Simulation summary

| formula | case | functional | remark | one-third of the trace of the ¹⁷O hyperfine tensor [MHz] | smallest-magnitude ¹⁷O A-tensor principal component [MHz] | ¹⁷O hyperfine coupling Ayy (intermediate-magnitude principal value) [MHz] | principal ¹⁷O hyperfine coupling constant of largest magnitude [MHz] |
|---|---|---|---|---|---|---|---|
| amorphous InGaZnO4 of low density (5.53 g/cm³) | O atom (neighbours Ga at 1.83 Å (which has 4 O), Zn at 1.99 Å (4 O), In at 2.06 Å (4 O); 2.72 Å from the defect) at an O vacancy (charge +1; the missing O was bonded to 3 In; nearest metals In at 1.9 Å, In at 2.0 Å, In at 2.6 Å, Ga at 2.9 Å and In at 3.1 Å) | r²SCAN | not checked against measurements; a learned potential made the glass; this form is never the stable one in HSE06 | -44.0 | -28.5 | -28.7 | -74.9 |